When dissociation of adsorbed SiF3N(CH3)2 into adsorbed SiF2N(CH3)2 and an adsorbed F atom on Si-terminated MnP-type RhSi(011) (axes b < a < c) is calculated with harmonic transition-state theory on rev-vdW-DF2 (remark: this method missed its lab check on barriers; the saddle is mainly another motion than the bond's breaking), the log10 of the forward rate constant in s⁻¹ (200 °C) is 9.8, the log10 of the forward rate constant in s⁻¹ (300 °C) is 10.2, the log10 of the forward rate constant in s⁻¹ (400 °C) is 10.5, the log10 of the backward rate constant in s⁻¹ (300 °C, per site at unit coverages) is -1.4 and the log10 of the reaction probability per collision from the gas (300 °C) is -0.8. We ran harmonic transition-state theory on optB88-vdW//rev-vdW-DF2 on the reaction H2* → 2 H* on Ru(0001) precovered with 2.5 acac per nm² (1.59 nm² cell, acac: acetylacetonate) (remark: the same calculation in rev-vdW-DF2 missed its lab check on clean surfaces' barriers) and found that its log10 of the forward rate constant in s⁻¹ (200 °C) is 13.0, its log10 of the forward rate constant in s⁻¹ (300 °C) is 13.1, its log10 of the forward rate constant in s⁻¹ (400 °C) is 13.1, its log10 of the backward rate constant in s⁻¹ (300 °C, per site at unit coverages) is 7.2 and its log10 of the reaction probability per collision from the gas (300 °C, if the layer doesn't block it) is 0.0.